{"compound": "YPd2Al", "space_group": "R-3m", "method": "DFT (r2SCAN)", "unscreened plasma energy of free electrons [eV]": 6.26, "least unscreened plasma energy over polarisations [eV]": 4.62, "lowest plasmon [eV]": 12.01, "plasmonic quality −ε1/ε2 at 633 nm": 0.37, "sunlight absorbed by an opaque piece [%]": 34, "daylight through a 10 nm film [%]": 42}
{"compound": "Zr4C2PS", "space_group": "P-6m2, hexagonal", "method": "DFT (r2SCAN)", "unscreened plasma energy of free electrons [eV]": 3.69, "least unscreened plasma energy over polarisations [eV]": 2.04, "lowest plasmon [eV]": 19.46, "sunlight absorbed by an opaque piece [%]": 50, "daylight through a 10 nm film [%]": 37, "width of hyperbolic range [eV]": 0.07}
{"compound": "Zr5ZnSb3", "space_group": "P63/mcm", "method": "DFT (r2SCAN)", "unscreened plasma energy of free electrons [eV]": 2.57, "least unscreened plasma energy over polarisations [eV]": 2.41, "lowest plasmon [eV]": 17.78, "sunlight absorbed by an opaque piece [%]": 45, "daylight through a 10 nm film [%]": 26, "width of hyperbolic range [eV]": 0.00}
{"compound": "HfZrP2S2", "space_group": "Imm2, orthorhombic", "method": "DFT (r2SCAN)", "unscreened plasma energy of free electrons [eV]": 1.81, "least unscreened plasma energy over polarisations [eV]": 0.81, "lowest plasmon [eV]": 20.45, "sunlight absorbed by an opaque piece [%]": 62, "daylight through a 10 nm film [%]": 43, "width of hyperbolic range [eV]": 0.30}
{"compound": "ZrNb3", "space_group": "Immm, orthorhombic", "method": "DFT (r2SCAN)", "unscreened plasma energy of free electrons [eV]": 6.59, "least unscreened plasma energy over polarisations [eV]": 6.19, "lowest plasmon [eV]": 10.20, "plasmonic quality −ε1/ε2 at 633 nm": 0.46, "sunlight absorbed by an opaque piece [%]": 31, "daylight through a 10 nm film [%]": 27}
{"compound": "TiNi2Au", "space_group": "Pmmn, orthorhombic", "method": "DFT (r2SCAN)", "unscreened plasma energy of free electrons [eV]": 3.76, "least unscreened plasma energy over polarisations [eV]": 3.05, "lowest plasmon [eV]": 12.42, "sunlight absorbed by an opaque piece [%]": 41, "daylight through a 10 nm film [%]": 15, "width of hyperbolic range [eV]": 0.00}
{"compound": "Ag2Au3", "space_group": "I4/mmm, tetragonal", "method": "DFT (r2SCAN)", "unscreened plasma energy of free electrons [eV]": 8.49, "least unscreened plasma energy over polarisations [eV]": 7.51, "plasmonic quality −ε1/ε2 at 633 nm": 7.0, "sunlight absorbed by an opaque piece [%]": 17, "daylight through a 10 nm film [%]": 65, "width of hyperbolic range [eV]": 0.00}
{"compound": "SrNiRhAs2", "space_group": "I-4m2, tetragonal", "method": "DFT (r2SCAN)", "unscreened plasma energy of free electrons [eV]": 4.25, "least unscreened plasma energy over polarisations [eV]": 3.07, "lowest plasmon [eV]": 15.51, "plasmonic quality −ε1/ε2 at 633 nm": 0.09, "sunlight absorbed by an opaque piece [%]": 45, "daylight through a 10 nm film [%]": 43}
{"compound": "Tb5Tl3", "space_group": "I4/mcm, tetragonal", "method": "DFT (r2SCAN)", "unscreened plasma energy of free electrons [eV]": 1.41, "lowest plasmon [eV]": 11.70, "plasmonic quality −ε1/ε2 at 633 nm": 0.23, "sunlight absorbed by an opaque piece [%]": 48, "daylight through a 10 nm film [%]": 44, "width of hyperbolic range [eV]": 0.00}
{"compound": "Y2CoAl", "space_group": "P4/mmm, tetragonal", "method": "DFT (r2SCAN)", "unscreened plasma energy of free electrons [eV]": 3.33, "least unscreened plasma energy over polarisations [eV]": 1.56, "lowest plasmon [eV]": 13.01, "sunlight absorbed by an opaque piece [%]": 48, "daylight through a 10 nm film [%]": 23, "width of hyperbolic range [eV]": 0.09}
{"compound": "NbNi2Te2Se", "space_group": "P2_1/m, monoclinic", "method": "r²SCAN+rVV10", "unscreened plasma energy of free electrons [eV]": 1.77, "least unscreened plasma energy over polarisations [eV]": 0.56, "lowest plasmon [eV]": 18.41, "sunlight absorbed by an opaque piece [%]": 56, "daylight through a 10 nm film [%]": 28, "width of hyperbolic range [eV]": 0.00}
{"compound": "YCuAgAl", "space_group": "F-43m, cubic", "method": "DFT (r2SCAN)", "unscreened plasma energy of free electrons [eV]": 4.97, "lowest plasmon [eV]": 13.25, "sunlight absorbed by an opaque piece [%]": 44, "daylight through a 10 nm film [%]": 25, "mean interband ε2 from 800 to 2500 nm": 22}
{"compound": "SrRu2B2", "space_group": "I4/mmm, tetragonal", "method": "DFT (r2SCAN)", "unscreened plasma energy of free electrons [eV]": 2.51, "least unscreened plasma energy over polarisations [eV]": 1.06, "lowest plasmon [eV]": 13.87, "sunlight absorbed by an opaque piece [%]": 62, "daylight through a 10 nm film [%]": 42, "width of hyperbolic range [eV]": 0.00}
{"compound": "CaLaIrCu", "space_group": "Amm2", "method": "DFT (r2SCAN)", "unscreened plasma energy of free electrons [eV]": 3.67, "least unscreened plasma energy over polarisations [eV]": 3.47, "lowest plasmon [eV]": 10.57, "sunlight absorbed by an opaque piece [%]": 46, "daylight through a 10 nm film [%]": 25, "width of hyperbolic range [eV]": 0.00}
{"compound": "VRu2Ir", "space_group": "P1", "method": "DFT (r2SCAN)", "unscreened plasma energy of free electrons [eV]": 4.32, "least unscreened plasma energy over polarisations [eV]": 3.89, "lowest plasmon [eV]": 10.90, "sunlight absorbed by an opaque piece [%]": 31, "daylight through a 10 nm film [%]": 7, "width of hyperbolic range [eV]": 0.00}
{"compound": "Hf3Si2", "space_group": "P4/mbm", "method": "DFT (r2SCAN)", "unscreened plasma energy of free electrons [eV]": 3.58, "least unscreened plasma energy over polarisations [eV]": 3.32, "lowest plasmon [eV]": 18.75, "sunlight absorbed by an opaque piece [%]": 48, "daylight through a 10 nm film [%]": 26, "width of hyperbolic range [eV]": 0.00}